DFT results

We ran SevenNet-l3i5 (machine-learned potential) on As12Ru4Y (space group Im-3) and found that its K0 is 113 GPa.